Calculated properties

| formula | space group | case | method | remark | result |
|---|---|---|---|---|---|
| pyrite-type palladium diselenide(100) surface | - | - | RPBE | - | adsorption energy of H by RPBE 0.47 eV; adsorption energy of OH by RPBE 1.46 eV; adsorption energy of H less that of OH by RPBE -0.99 eV |
| rhombohedral La₂PTe(101̄4) surface | No. 166 | slab: large | RPBE | - | adsorption energy of H by RPBE 0.178 eV; adsorption energy of CO by RPBE -0.40 eV; adsorption energy of H less that of CO by RPBE 0.58 eV |
| ZrB | Pnma | slab: large | RPBE | - | adsorption energy of H by RPBE -1.10 eV; adsorption energy of CH3 by RPBE -0.19 eV; adsorption energy of H less that of CH3 by RPBE -0.92 eV |
| hexagonal WCo₇(0001) surface | No. 187 | - | RPBE | - | adsorption energy of H by RPBE -0.51 eV; adsorption energy of S by RPBE -1.96 eV; adsorption energy of H less that of S by RPBE 1.45 eV |
| L12 Fe₃Ge(111) surface | - | - | RPBE | - | adsorption energy of H by RPBE -0.72 eV; adsorption energy of OH by RPBE -0.33 eV; adsorption energy of H less that of OH by RPBE -0.40 eV |
| tetragonal BaMg₆Zn₂(112) surface | No. 123 | - | RPBE | - | adsorption energy of H by RPBE -0.13 eV |
| tetragonal Li₃PdCu₃(001) surface | No. 107 | - | RPBE | - | adsorption energy of H by RPBE -0.47 eV; adsorption energy of S by RPBE -2.41 eV; adsorption energy of H less that of S by RPBE 1.94 eV |
| tetragonal CuGeAs₂(001) surface | No. 122 | - | RPBE | - | adsorption energy of H by RPBE -0.07 eV; adsorption energy of S by RPBE -0.63 eV; adsorption energy of H less that of S by RPBE 0.56 eV |
| orthorhombic LaCoNi₄(110) surface | No. 65 | - | RPBE | - | adsorption energy of H by RPBE -0.74 eV |
| monoclinic AgHg₂InS₄(201̄) surface | No. 8 | - | RPBE | relaxed again to a volume 10% larger than its try's | adsorption energy of H by RPBE 0.46 eV |
| ZrCoGe | Pnma | (101) surface | RPBE | - | adsorption energy of H by RPBE -0.88 eV; adsorption energy of OH by RPBE -1.64 eV; adsorption energy of H less that of OH by RPBE 0.77 eV |
| orthorhombic ScNiIn(311) surface | No. 51 | slab: large | RPBE | - | adsorption energy of H by RPBE -0.737 eV |
| cubic hafnium ditelluride(100) surface | No. 227 | - | RPBE | - | adsorption energy of H by RPBE 0.44 eV |
| Nb₂AlC MAX phase(0001) surface | No. 194 | slab: large | RPBE | - | adsorption energy of H by RPBE -1.061 eV |
| monoclinic ordered Bi₂Se₀.₅S₂.₅(001) surface | No. 12 | - | RPBE | relaxed again to a volume 14% larger than its try's | adsorption energy of H by RPBE 0.22 eV |
| cubic WRu₂Zn(110) surface | No. 225 | - | RPBE | - | adsorption energy of H by RPBE -0.51 eV; adsorption energy of CO by RPBE -1.841 eV; adsorption energy of H less that of CO by RPBE 1.34 eV |